First-principles data

With LDA, we obtain for the (11-20) surface of CdSnSeTe in R3m (8.5 Å film) a VBM depth below vacuum of 4.7 eV. Calculations on rhombohedral As2 Cu4 Sr1 in R3̄m with r2SCAN yield a DOS near EF (about ±0.4 eV) of 0.199 states/eV per atom. Calculations on rhombohedral C4 Hf3 Nb1 in R3̄m with PET-OMat-S (machine-learned potential) yield a Voigt–Reuss–Hill shear modulus of 174.4 GPa, an E_VRH of 422.1 GPa, an elastic stiffness coefficient c11 of 469.1 GPa, an elastic stiffness coefficient c12 of 121.8 GPa, an elastic stiffness coefficient c13 of 139.4 GPa and an elastic stiffness coefficient c33 of 447.9 GPa. With PBE, we obtain for a (110) slab of tetragonal N2 Sc1 Y1 in P4/mmm (9.5 Å film) a surface formation energy of 0.9 J/m2. With r2SCAN, we obtain for a (010) slab of monoclinic Al3 Ga2 P5 in Cm (5.8 Å film) a surface formation energy of 1.1 J/m2. Calculations on cubic Cd1 Dy1 La1 Zn1 in F4̄3m with LDA yield an a-axis lattice constant of 7.340 Å, a theoretical density of 8.050 g/cm3, an avg. NN distance rNN of 3.178 Å and a shortest interatomic distance of 3.178 Å. With PBEsol, we obtain for a (112̄0) slab of rhombohedral Cu1 Se2 Zn1 in R3m (3.9 Å film) an electron work function of 5.8 eV. Calculations on the (001) surface of CrB in Cmcm (11.6 Å film) with r2SCAN (remark: doubtful) yield an electron work function of 4.9 eV. In the lab, CrB (Cmcm) shows a work function of 3.03 eV (298 K). With rev-vdW-DF2, we obtain for a (010) slab of orthorhombic Ge1 Si3 in Imm2 (19.2 Å film, hydrogen-capped) a VBM depth below vacuum of 4.5 eV. Calculations on CuPt-ordered InGaP₂ with PBE yield an a-axis lattice constant of 4.053 Å, a c of 19.93 Å, a theoretical density of 4.331 g/cm3, an avg. NN distance rNN of 2.434 Å and a shortest interatomic distance of 2.378 Å. Calculations on a (100) slab of Cl4 H2 Mg3 (about 7 Å thick (on the ordered crystal's own axes), with Br for the outermost Cl) with HSE06@PBE yield a VBM depth below vacuum of 8.1 eV. Calculations on a (112̄0) slab of trigonal Fe1 Te2 Zn1 in P3̄m1 (10.4 Å film) with PBE (remark: doubtful) yield an electron work function of 4.4 eV. With MACE-MPA-0 (machine-learned potential), we obtain for tetragonal As3 B8 P1 Sb4 in I4̄m2 a volume of 16 Å³/atom. Calculations on trigonal S1 Se1 W1 in P3̄m1 with optB88-vdW yield an electron effective mass m* of 0.52 m0. Calculations on trigonal Ga2 In1 P3 in P3m1 with PBEsol yield an a-axis lattice constant of 3.945 Å and a c of 9.709 Å. Calculations on a (112̄0) slab of rhombohedral Cr1 Cs1 S2 in R3̄m (7.3 Å film) with PBEsol (remark: doubtful: the gap is so narrow that the bands may be crossed or inverted) yield a computed band gap of 0.1 eV. With MACE-MPA-0 (machine-learned potential), we obtain for In2CO in R3m a formation enthalpy of -0.1 eV/atom. Calculations on hexagonal In1 Lu1 Pd1 in P6̄2m with LDA yield a DOS near EF (about ±0.4 eV) of 0.575 states/eV per atom. Calculations on orthorhombic Be2 Cd1 Se3 Te1 Zn1 in Pmm2 with PBE yield a formation enthalpy of -0.6 eV/atom. With PBEsol, we obtain for orthorhombic As1 Br1 Cl4 Mg4 in Amm2 a formation enthalpy of -1.4 eV/atom. Calculations on S substituting for N in Ge3N4 in I-43d (1 in 16) with PBEsol (remark: doubtful) yield a ΔE_sub of 2.5 eV. With PBEsol+D3, we obtain for Al(Ga)⁰ (site 2 of 3) in trigonal Al1 As2 Bi2 Ga3 in P3m1 (32-atom cell, from the pure elements) (remark: doubtful: it includes the strain energy of another functional's geometry) a formation energy E_f of -0.1 eV. With PET-OMat-S (machine-learned potential), we obtain for cubic Al1 As4 Ga3 in Pm3̄m a Voigt–Reuss–Hill shear modulus of 26.66 GPa, an E_VRH of 70.74 GPa, an enthalpy of mixing ΔH_mix from the Fm3̄m end members AlAs and GaAs of 3.403 meV/atom, a Poisson's ratio νH in the Hill approximation of 0.326, a polycrystalline longitudinal sound velocity of 4.237 km/s and a polycrystalline transverse sound velocity of 2.151 km/s. With PBE, we obtain for cubic Ca3 La1 in Pm3̄m a formation enthalpy of 0.1 eV/atom. With HSE06@PBE, we obtain for a (001) slab of scheelite SrWO₄ (8.9 Å film) a computed lowest direct band-gap energy E_dir of 6.244 eV. Calculations on V(Zn)⁰ in rhombohedral Ga1 In1 O4 Zn1 in R3m (28-atom cell) with PBEsol yield a total spin moment ms of the cell of 2 μB and a highest spin moment of any atom of 0.384 μB. Calculations on Nb(W) in tetragonal Mo1 O6 W1 in P4mm (1 in 4) with r2SCAN (remark: doubtful: the cell's symmetry or starting geometry may have kept it from a lower structure) yield a ΔE_sub of -0.1 eV. Calculations on a (110) slab of β-Y₂Si₂O₇ in C2/m (10.7 Å film) with PBE0@PBE yield an electron affinity χ of 1.3 eV. Calculations on Geᵢ⁰ in monoclinic Br6 Cs1 Ge2 Rb1 in Pm (30-atom cell, from the pure elements) with AM05 (remark: doubtful: it includes the strain energy of another functional's geometry) yield a formation energy E_f of 1.5 eV. With r2SCAN, we obtain for tetragonal Ge5 Si4 Sn1 in I4̄m2 a computed widest DOS gap near the Fermi level EF of 0.423 eV and a computed ε(lowest unoccupied) − ε(highest occupied) of 0.423 eV. With r2SCAN+rVV10, we obtain for a sheet of TiSnS4 in Cm (3 layers) (remark: doubtful) an electron affinity χ of 6.4 eV. Calculations on a 2D sheet of monoclinic Nb1 S4 Se2 W2 in Cm (1 layer) with optB88-vdW (remark: doubtful: it includes the strain energy of another functional's geometry) yield a cleaving energy of 0.4 J/m2.